Relaxed structures from a DFT study of interstitial O near the interface of amorphous HfO2 on amorphous Al2O3

They can include metastable forms and reference structures, such as a clean host or a free molecule. Learned potentials proposed many of the starting structures, and made any amorphous part.

A periodic cell (Al52Hf40O159, charge -2), relaxed in r2SCAN:
251
Lattice="11 0 0 0 11 0 0 0 23.3476" pbc="T T T"
Al 3.355 7.146 0.004
O 0.774 4.524 0.143
Al 7.833 5.55 0.094
Hf 0.052 6.596 0.242
Hf 1.325 9.566 0.346
Hf 4.631 2.177 0.402
O 2.443 0.27 0.45
O 9.739 3.01 0.508
O 3.758 5.425 0.529
Hf 8.141 1.891 0.864
Hf 4.808 9.838 0.919
O 7.332 6.922 1.079
Hf 7.924 8.896 1.07
O 1.741 7.634 1.172
O 9.989 8.153 1.164
O 4.448 7.684 1.374
O 8.435 10.965 1.5
O 7.615 4.525 1.556
O 1.043 1.937 1.686
O 5.035 3.697 1.942
Hf 5.352 5.764 1.871
O 4.484 1.073 2.013
O 10.211 5.591 1.988
Hf 0.13 3.754 2.136
O 6.238 9.717 2.307
O 0.792 9.957 2.299
O 3.315 9.82 2.364
Hf 2.4 0.659 2.688
O 7.121 1.771 2.714
O 1.686 4.428 3.048
Hf 2.928 7.948 3.046
Hf 10.65 8.396 3.099
Hf 8.475 5.209 3.213
O 8.502 9.039 3.226
O 3.949 6.227 3.38
O 9.611 3.455 3.525
O 6.643 6.333 3.539
Hf 7.438 10.888 3.484
Hf 5.321 2.58 3.632
O 1.185 7.249 3.724
O 3.533 1.756 4.117
O 9.457 6.915 4.148
O 1.335 0.815 4.424
O 7.152 3.97 4.377
O 9.067 0.602 4.497
O 4.554 4.154 4.633
Hf 2.659 5.089 4.625
Hf 7.568 7.877 4.751
O 3.337 8.685 4.845
Hf 8.444 2.534 5.043
O 10.794 9.174 4.964
O 6.491 1.542 5.165
O 6.747 9.808 5.22
Hf 10.829 0.097 5.456
O 1.936 3.447 5.559
Hf 5.767 5.519 5.592
O 5.763 7.562 5.741
O 7.769 6.069 5.843
O 1.355 5.98 6.033
Hf 10.552 7.12 6.026
O 4.237 0.23 6.083
Hf 2.669 1.574 6.073
O 10.059 5 6.065
Hf 4.696 9.243 6.095
O 10.358 2.104 6.214
O 8.749 8.426 6.271
O 3.846 5.863 6.443
O 1.455 10.99 6.833
O 8.118 3.13 6.924
O 4.349 2.779 7.005
Hf 0.627 4.061 6.979
Hf 5.683 1.224 7.183
O 0.952 8.175 7.277
Hf 7.895 9.806 7.39
O 9.902 10.599 7.36
O 7.739 0.794 7.51
O 6.276 4.955 7.5
Hf 8.444 5.068 7.477
Hf 2.551 6.891 7.65
O 1.622 2.39 7.83
O 3.713 8.644 7.832
O 5.858 10.116 7.792
O 9.741 6.768 7.867
Hf 9.434 1.762 8.07
Hf 0.631 9.896 8.321
O 10.082 3.785 8.422
O 1.522 5.266 8.384
Hf 4.881 4.011 8.605
O 3.858 0.773 8.68
O 6.001 2.336 8.937
O 8.308 9.158 9.225
O 4.11 5.884 9.284
O 10.978 0.782 9.355
Hf 4.277 9.915 9.422
O 8.333 5.466 9.523
Hf 2.206 1.629 9.596
O 3.179 3.489 9.691
O 2.102 10.306 9.723
Hf 9.405 7.313 9.802
O 2.196 7.279 9.915
O 10.956 8.677 9.892
O 8.855 2.17 9.974
O 5.765 8.437 10.024
Hf 2.175 5.204 10.28
Hf 9.562 4.05 10.499
O 5.804 10.925 10.482
O 0.757 3.798 10.562
O 5.599 3.989 10.781
Hf 5.571 1.889 10.883
Hf 4.511 7.119 10.86
O 10.494 6.046 10.984
Hf 7.256 9.588 10.99
O 3.6 8.928 11.233
Hf 10.172 0.843 11.271
O 3.691 1.49 11.258
Hf 1.486 8.877 11.323
O 8.363 7.864 11.455
O 1.255 1.453 11.575
O 8.227 0.27 11.73
O 8.231 4.429 12.029
Al 6.506 4.76 12.033
O 3.19 5.936 12.016
O 6.125 6.503 12.009
O 10.127 2.694 12.095
O 10.952 10.11 12.09
Al 0.828 3.174 12.223
Al 2.708 1.225 12.729
O 6.437 2.088 12.701
Al 10.713 6.272 12.74
O 1.089 7.442 12.806
Al 7.473 7.342 12.954
O 6.847 9.104 12.96
O 0.58 4.766 13.106
O 2.092 10.486 13.206
Al 8.093 1.34 13.301
O 2.193 2.915 13.358
O 9.045 6.337 13.533
Al 2.723 6.622 13.627
O 4.197 0.69 13.693
O 9.787 0.74 13.674
O 6.568 4.646 13.828
Al 0.296 10.677 13.866
Al 8.349 4.56 13.962
O 3.486 8.218 14.006
Al 5.599 1.569 14.228
O 8.598 2.823 14.28
Al 3.528 10.037 14.262
O 7.002 0.485 14.506
O 4.348 5.924 14.501
Al 6.809 9.722 14.629
Al 1.473 4.091 14.675
O 6.73 7.336 14.737
O 0.809 1.209 14.908
Al 10.164 2.114 14.937
Al 4.865 7.59 15.034
Al 5.394 4.686 15.12
O 1.909 5.846 15.06
O 5.148 9.527 15.246
O 10.785 9.636 15.19
O 5.216 2.901 15.345
O 10.788 3.814 15.364
O 8.173 9.206 15.632
O 8.375 5.225 15.793
O 2.984 10.763 15.785
Al 8.157 7.335 15.921
Al 2.168 1.339 16.027
O 2.374 3.206 15.97
O 9.933 7.107 16.192
O 9.54 1.224 16.34
Al 10.187 5.204 16.429
Al 9.23 10.433 16.406
Al 0.016 8.48 16.486
O 4.33 7.438 16.71
Al 2.196 6.276 16.801
O 5.839 4.941 16.884
Al 4.347 10.329 16.979
O 5.206 0.824 17.076
Al 5.471 2.482 17.114
O 1.599 7.961 17.128
O 0.653 5.568 17.344
O 7.207 2.891 17.381
Al 7.626 4.711 17.376
O 7.364 7.211 17.541
Al 8.428 1.657 17.625
O 10.313 9.712 17.628
O 2.447 1.571 17.727
O 7.976 10.965 17.709
Al 2.501 3.406 17.767
O 9.518 4.428 17.934
O 3.157 5.212 17.853
Al 5.624 7.695 17.86
O 5.595 9.43 18.007
O 2.985 10.107 18.219
O 4.381 3.217 18.392
Al 4.866 5.037 18.437
Al 2.1 8.702 18.663
O 1.097 3.603 18.876
Al 6.927 10.187 18.903
Al 0.102 5.131 19.037
O 7.597 5.173 19.131
Al 2.609 0.563 19.244
O 9.089 2.116 19.163
O 5.289 6.612 19.186
Al 10.645 10.412 19.238
Al 8.022 7.036 19.392
O 0.79 0.698 19.501
O 9.762 6.824 19.534
Al 8.795 3.886 19.63
O 7.772 8.856 19.671
O 0.653 9.028 19.651
O 3.03 7.962 19.93
O 1.136 6.295 19.952
O 6.711 0.589 20.066
O 2.684 2.099 20.207
Al 0.922 2.386 20.15
O 5.358 4.452 20.286
Al 3.951 3.257 20.372
O 9.452 10.863 20.421
O 10.289 4.233 20.537
Al 0.022 7.592 20.47
Al 8.278 1.334 20.604
O 3.578 10.77 20.604
Al 2.701 6.354 20.785
O 5.602 9.501 20.889
O 7.87 3.106 20.966
Al 5.726 6.095 21.015
Al 5.219 0.35 21.146
O 2.971 4.574 21.096
O 7.223 7.008 21.088
Al 3.925 8.99 21.073
O 5.018 2.259 21.388
Al 7.115 8.747 21.486
Al 6.351 3.489 21.675
O 4.322 6.967 21.703
O 0.464 2.433 21.88
O 0.142 8.111 22.165
Al 9.566 10.627 22.172
O 8.48 1.006 22.373
Al 10.389 3.877 22.364
O 1.959 6.368 22.434
O 8.586 9.22 22.449
O 6.388 5.088 22.485
O 9.46 5.502 22.721
O 3.214 8.958 22.775
O 5.154 0.326 22.938
Al 2.511 4.582 22.884
O 0.122 10.968 22.887
O 2.812 2.824 23.19
O 6.299 8.942 23.187
Al 1.315 1.574 23.253
O 6.551 2.635 23.291

A periodic cell (Al52Hf40O159, charge -2), relaxed in r2SCAN:
251
Lattice="11 0 0 0 11 0 0 0 23.3476" pbc="T T T"
Al 1.502 1.442 0.001
O 2.867 2.788 0.023
Al 3.31 7.121 0.048
O 6.618 2.981 0.138
O 0.692 4.418 0.122
Hf 10.997 6.449 0.149
Hf 1.213 9.373 0.357
Hf 8.118 1.731 0.46
Hf 4.729 2.304 0.492
O 9.576 3.133 0.583
O 3.718 5.411 0.571
O 2.468 0.055 0.717
Hf 8.279 9.142 0.98
Hf 4.546 9.955 1.01
O 10.199 8.297 1.106
O 1.824 7.526 1.197
O 4.481 7.79 1.335
O 8.745 0.077 1.428
O 7.363 5.557 1.459
O 1.001 1.881 1.708
O 6.427 9.918 1.692
Hf 5.223 5.784 1.95
O 10.203 5.694 2.003
O 4.43 1.204 2.121
Hf 0.055 3.729 2.1
O 5.056 3.79 2.05
O 1.04 9.655 2.466
O 7.057 1.741 2.559
Hf 2.413 0.694 2.817
O 3.594 9.931 2.782
O 1.62 4.37 3.047
Hf 2.814 8.063 3.102
Hf 10.655 8.19 3.128
O 8.469 9.008 3.1
Hf 8.395 5.305 3.188
Hf 7.406 10.921 3.307
O 3.822 6.334 3.385
O 9.539 3.553 3.506
O 6.515 6.442 3.606
Hf 5.284 2.622 3.699
O 1.164 7.072 3.758
O 3.455 1.867 4.205
O 9.331 6.904 4.185
O 7.12 4 4.269
O 8.975 0.579 4.464
O 1.259 0.818 4.47
O 4.494 4.259 4.634
Hf 2.529 5.184 4.591
Hf 7.417 7.958 4.712
O 6.336 9.783 4.656
O 10.739 9.104 4.937
Hf 8.411 2.551 5.005
O 3.098 8.547 5.029
O 6.462 1.611 5.184
Hf 10.745 0.061 5.465
O 1.874 3.529 5.603
Hf 5.662 5.606 5.661
O 7.677 6.135 5.88
O 5.715 7.653 5.873
Hf 4.582 9.314 6
O 4.167 0.296 6.084
Hf 2.599 1.645 6.136
O 10.005 5.088 6.147
O 1.265 6.052 6.079
Hf 10.461 7.178 6.097
O 10.279 2.072 6.173
O 8.552 8.641 6.193
O 3.765 5.935 6.453
O 1.393 0.017 6.849
O 8.091 3.174 6.889
O 4.316 2.819 7.047
Hf 0.603 4.152 7.029
Hf 5.645 1.256 7.197
O 0.855 8.218 7.317
O 9.881 10.615 7.397
O 7.714 0.818 7.54
O 6.215 4.969 7.534
Hf 8.363 5.112 7.491
Hf 2.507 6.986 7.638
Hf 7.892 9.832 7.583
O 5.854 10.129 7.674
O 3.659 8.725 7.835
O 1.556 2.441 7.865
O 9.547 6.942 7.87
Hf 9.416 1.798 8.063
O 10.047 3.805 8.424
O 1.478 5.358 8.417
Hf 0.615 9.947 8.374
O 3.806 0.781 8.648
Hf 4.88 3.988 8.686
O 5.977 2.307 8.986
O 4.123 5.873 9.331
O 10.958 0.807 9.378
O 8.383 9.249 9.373
Hf 4.247 9.94 9.417
O 8.348 5.481 9.549
Hf 2.191 1.66 9.623
O 3.154 3.511 9.715
O 2.093 10.343 9.765
O 2.248 7.329 9.931
Hf 9.42 7.332 9.87
O 10.984 8.666 9.925
O 8.848 2.183 9.99
O 5.775 8.452 9.991
Hf 2.176 5.243 10.293
O 5.817 10.932 10.428
Hf 9.577 4.053 10.506
O 0.766 3.803 10.557
O 5.613 3.949 10.833
Hf 4.514 7.148 10.86
Hf 5.623 1.865 10.995
O 10.523 6.048 11.003
Hf 7.222 9.602 11.054
O 3.632 8.974 11.244
Hf 10.139 0.864 11.298
O 3.72 1.482 11.261
Hf 1.509 8.909 11.362
O 8.366 7.865 11.491
O 1.265 1.458 11.587
O 8.186 0.3 11.762
O 8.249 4.42 12.032
Al 6.525 4.768 12.049
O 3.198 5.943 12.012
O 6.131 6.503 11.995
O 10.151 2.712 12.114
O 10.928 10.119 12.078
Al 0.855 3.186 12.223
Al 2.728 1.223 12.733
O 6.388 2.017 12.843
Al 10.744 6.271 12.763
O 1.104 7.446 12.828
Al 7.477 7.313 12.968
O 6.818 9.073 12.972
O 0.622 4.771 13.111
O 2.092 10.431 13.132
O 2.229 2.92 13.349
Al 8.053 1.325 13.366
O 9.074 6.331 13.55
Al 2.735 6.588 13.63
O 4.165 0.643 13.726
O 9.793 0.73 13.677
O 6.636 4.698 13.833
Al 0.312 10.664 13.834
Al 8.401 4.543 13.958
O 3.494 8.183 13.978
Al 3.503 9.982 14.21
O 8.625 2.809 14.302
Al 5.553 1.404 14.495
O 4.376 5.92 14.466
O 7.066 0.397 14.556
Al 1.525 4.044 14.687
O 6.768 7.326 14.741
Al 6.861 9.644 14.652
O 0.866 1.176 14.854
Al 10.209 2.1 14.919
Al 4.887 7.572 15.005
Al 5.437 4.708 15.093
O 1.959 5.792 15.077
O 5.167 9.476 15.203
O 10.847 9.602 15.155
O 5.211 2.973 15.294
O 10.836 3.787 15.351
O 8.286 9.14 15.568
O 8.462 5.206 15.8
O 2.92 10.62 15.756
Al 8.255 7.288 15.886
Al 2.201 1.25 16.027
O 2.386 3.119 15.988
O 10.038 7.057 16.19
O 9.662 1.208 16.346
Al 9.336 10.401 16.32
O 5.209 0.825 16.494
Al 10.266 5.159 16.457
Al 0.109 8.446 16.462
O 4.388 7.435 16.687
O 5.92 4.972 16.838
Al 2.246 6.203 16.818
Al 4.386 10.269 16.845
Al 5.507 2.45 17.004
O 1.671 7.893 17.127
O 7.249 2.813 17.238
Al 7.668 4.604 17.302
O 0.737 5.463 17.381
O 7.44 7.275 17.498
Al 8.483 1.607 17.588
O 10.412 9.702 17.571
O 8.036 10.912 17.567
O 2.603 1.455 17.722
Al 2.64 3.309 17.765
O 3.24 5.157 17.85
Al 5.701 7.731 17.797
O 5.666 9.481 17.914
O 9.626 4.338 17.957
O 3.123 10.017 18.192
O 4.497 3.15 18.288
Al 4.957 5.025 18.399
Al 2.205 8.634 18.658
Al 7.033 10.182 18.792
O 1.249 3.479 18.93
O 7.629 5.13 19.005
Al 0.199 4.955 19.058
O 5.367 6.669 19.131
O 8.969 2.091 19.165
Al 10.775 10.37 19.174
Al 2.865 0.436 19.27
Al 8.041 6.982 19.286
O 9.762 6.841 19.523
O 1.003 0.567 19.567
Al 8.8 3.852 19.623
O 0.723 8.948 19.593
O 7.664 8.813 19.684
O 6.614 0.549 19.829
O 1.152 6.202 19.96
O 3.081 7.923 19.978
O 2.939 1.981 20.184
Al 1.193 2.241 20.182
O 5.31 4.514 20.171
O 9.478 10.804 20.229
Al 0.059 7.541 20.434
Al 4.053 3.256 20.452
Al 8.115 1.367 20.637
O 10.299 4.091 20.59
O 3.942 10.643 20.563
Al 2.702 6.298 20.819
O 7.756 3.188 20.912
Al 5.693 6.14 20.91
O 7.325 6.872 20.993
O 2.985 4.501 21.165
Al 4.052 8.919 21.177
Al 5.583 0.277 21.395
Al 7.377 8.614 21.516
O 5.084 2.413 21.598
O 5.762 9.373 21.627
O 4.319 6.972 21.723
Al 6.38 3.605 21.805
O 0.845 2.348 21.908
Al 9.821 10.866 21.933
O 9.423 1.626 22.032
O 0.216 8.08 22.136
O 7.24 0.755 22.169
Al 10.364 3.316 22.275
O 6.24 5.234 22.419
O 1.942 6.287 22.449
O 8.722 9.547 22.366
O 9.354 5.815 22.682
O 3.135 8.94 22.802
O 0.315 10.942 22.827
Al 2.463 4.512 22.928
O 4.887 0.42 23.07
Al 7.668 6.075 23.064
O 7.25 7.78 23.304

A periodic cell (Al52Hf40O159), relaxed in r2SCAN:
251
Lattice="11 0 0 0 11 0 0 0 23.3476" pbc="T T T"
Al 7.847 5.724 0.001
Al 3.361 7.146 0.016
O 0.803 4.498 0.193
Hf 0.117 6.541 0.291
Hf 4.73 2.248 0.443
Hf 1.246 9.472 0.381
O 9.703 3.107 0.542
O 3.812 5.433 0.525
O 2.508 0.147 0.608
O 7.315 7.271 0.646
Hf 8.204 1.873 0.82
Hf 4.584 9.974 1.01
Hf 8.187 8.985 1.074
O 1.842 7.584 1.194
O 10.208 8.247 1.206
O 4.505 7.816 1.304
O 8.681 0.033 1.478
O 7.499 4.934 1.582
O 1.041 1.921 1.693
O 6.39 9.846 1.812
Hf 5.38 5.778 1.871
O 4.491 1.122 2.035
O 5.086 3.731 1.954
O 10.213 5.62 2.027
Hf 0.118 3.744 2.172
O 0.987 9.842 2.409
O 7.11 1.779 2.634
O 3.538 9.915 2.715
Hf 2.397 0.691 2.776
O 1.687 4.411 3.05
Hf 2.936 7.993 3.085
Hf 10.714 8.336 3.202
O 8.494 9.042 3.163
Hf 8.469 5.256 3.321
O 3.943 6.275 3.325
Hf 7.416 10.894 3.372
O 9.575 3.472 3.547
O 6.639 6.452 3.482
Hf 5.314 2.619 3.67
O 1.219 7.16 3.712
O 3.505 1.824 4.141
O 9.45 6.957 4.191
O 7.113 3.969 4.345
O 8.991 0.557 4.503
O 1.281 0.856 4.456
O 4.531 4.224 4.604
Hf 2.62 5.162 4.617
Hf 7.484 7.928 4.722
O 6.389 9.749 4.731
O 3.211 8.486 4.994
O 10.804 9.158 5.022
Hf 8.407 2.508 5.054
O 6.467 1.552 5.157
Hf 10.787 0.115 5.499
O 1.914 3.514 5.572
Hf 5.736 5.545 5.635
O 7.762 6.052 5.764
O 5.767 7.576 5.839
Hf 4.651 9.271 6.021
O 4.184 0.25 6.072
Hf 2.641 1.628 6.103
O 10.059 5.08 6.135
O 1.333 6.048 6.054
Hf 10.528 7.173 6.111
O 10.303 2.091 6.198
O 8.595 8.597 6.221
O 3.828 5.843 6.474
O 1.429 0.02 6.849
O 8.107 3.169 6.913
O 4.342 2.804 6.985
Hf 0.638 4.122 7.016
Hf 5.658 1.229 7.18
O 0.92 8.197 7.335
O 9.907 10.623 7.418
O 7.732 0.817 7.509
O 6.281 5 7.519
Hf 8.423 5.103 7.493
Hf 7.93 9.828 7.576
Hf 2.566 6.947 7.654
O 5.888 10.107 7.679
O 1.605 2.429 7.835
O 3.711 8.689 7.84
O 9.59 6.918 7.872
Hf 9.425 1.798 8.09
O 10.067 3.807 8.43
O 1.492 5.337 8.404
Hf 0.646 9.929 8.368
Hf 4.867 4.031 8.602
O 3.862 0.783 8.652
O 5.996 2.359 8.912
O 4.113 5.9 9.285
O 10.994 0.822 9.373
O 8.389 9.237 9.369
Hf 4.278 9.925 9.416
O 8.363 5.476 9.545
Hf 2.208 1.649 9.606
O 3.177 3.511 9.678
O 2.121 10.338 9.749
O 2.233 7.312 9.933
Hf 9.423 7.329 9.873
O 10.987 8.675 9.925
O 8.85 2.179 9.999
O 5.788 8.448 10.01
Hf 2.18 5.226 10.288
O 5.854 10.946 10.404
Hf 9.568 4.054 10.526
O 0.771 3.796 10.561
O 5.604 3.985 10.779
Hf 5.595 1.896 10.86
Hf 4.525 7.133 10.857
O 10.508 6.044 11.018
Hf 7.239 9.603 11.059
O 3.713 1.494 11.233
O 3.638 8.959 11.234
Hf 10.184 0.846 11.29
Hf 1.521 8.885 11.351
O 8.36 7.864 11.495
O 1.278 1.45 11.586
O 8.239 0.266 11.764
O 3.199 5.943 12.002
O 6.121 6.481 12.025
O 10.157 2.696 12.123
O 8.227 4.428 12.055
Al 6.491 4.738 12.059
O 10.975 10.117 12.093
Al 0.865 3.177 12.225
Al 2.736 1.211 12.717
O 6.465 2.072 12.687
Al 10.725 6.272 12.775
O 1.099 7.445 12.826
Al 7.461 7.32 12.964
O 6.806 9.085 12.987
O 0.625 4.773 13.106
O 2.122 10.45 13.207
Al 8.112 1.319 13.323
O 2.247 2.92 13.35
O 4.247 0.634 13.625
O 9.043 6.334 13.566
Al 2.717 6.601 13.613
O 9.806 0.717 13.685
O 6.547 4.553 13.857
Al 0.329 10.663 13.855
Al 8.341 4.528 13.975
O 3.523 8.185 13.981
Al 5.619 1.538 14.176
Al 3.575 10.012 14.246
O 8.617 2.795 14.298
O 7.005 0.462 14.524
O 4.346 5.835 14.47
Al 1.51 4.101 14.669
O 6.721 7.286 14.724
Al 6.807 9.695 14.654
O 0.867 1.205 14.849
Al 10.216 2.114 14.896
Al 4.867 7.505 14.998
Al 5.348 4.575 15.132
O 1.927 5.849 15.068
O 10.811 9.628 15.19
O 10.826 3.804 15.348
O 5.152 9.488 15.286
O 5.21 2.747 15.421
O 8.206 9.162 15.597
O 8.405 5.186 15.786
O 3.082 10.841 15.762
Al 8.186 7.281 15.856
Al 2.181 1.367 16.009
O 2.401 3.212 15.972
O 9.956 7.068 16.192
O 9.681 1.213 16.32
Al 9.299 10.416 16.322
Al 10.239 5.184 16.429
Al 0.03 8.444 16.479
O 4.245 7.305 16.656
Al 2.292 6.276 16.802
O 5.823 4.886 16.87
Al 4.289 10.303 17.009
O 1.6 7.935 17.135
Al 5.517 2.359 17.192
Al 7.607 4.686 17.327
O 0.718 5.532 17.347
O 7.247 2.858 17.36
O 7.324 7.139 17.446
O 7.991 0.012 17.547
O 5.351 0.665 17.459
Al 8.536 1.678 17.543
O 10.315 9.685 17.605
O 2.479 1.557 17.718
Al 2.521 3.394 17.77
Al 5.571 7.593 17.78
O 9.579 4.405 17.943
O 3.175 5.163 17.902
O 5.442 9.301 17.987
O 2.899 10.091 18.197
O 4.412 3.151 18.41
Al 4.885 4.966 18.451
Al 6.732 10.37 18.567
Al 2.057 8.673 18.673
O 1.135 3.553 18.908
Al 0.146 5.056 19.015
O 9.127 2.059 19.126
O 7.603 5.151 19.07
Al 2.602 0.541 19.236
O 5.279 6.575 19.152
Al 7.993 7.021 19.227
Al 10.644 10.391 19.194
O 7.587 8.942 19.365
O 0.783 0.678 19.524
O 9.699 6.935 19.535
Al 8.799 3.847 19.583
O 0.634 9.016 19.68
O 2.988 7.914 19.929
O 1.077 6.247 19.998
O 6.652 0.454 20.074
O 2.7 2.04 20.245
Al 0.943 2.357 20.194
O 5.327 4.447 20.283
Al 3.951 3.219 20.392
O 9.418 10.798 20.367
Al 8.225 1.287 20.513
O 10.265 4.189 20.546
Al 10.992 7.577 20.492
O 3.608 10.714 20.564
O 7.774 3.04 20.806
Al 2.669 6.3 20.792
O 7.216 7.076 20.931
Al 5.719 6.114 20.964
Al 7.051 8.801 21.007
O 2.955 4.525 21.127
Al 3.822 8.946 21.108
Al 5.193 0.321 21.215
O 5.483 9.412 21.32
O 5.034 2.252 21.427
Al 6.364 3.513 21.638
O 4.299 6.95 21.696
O 0.517 2.44 21.934
Al 9.759 10.829 22.08
O 0.196 8.092 22.209
O 8.625 1.127 22.29
Al 10.42 3.88 22.373
O 6.47 5.14 22.377
O 1.964 6.325 22.46
O 9.055 9.213 22.495
O 7.624 9.669 22.45
O 9.514 5.553 22.721
O 3.114 8.959 22.792
O 0.281 0.027 22.854
Al 2.541 4.553 22.916
O 5.183 0.356 23.006
O 2.871 2.788 23.242
Al 1.424 1.541 23.294
O 6.637 2.72 23.277
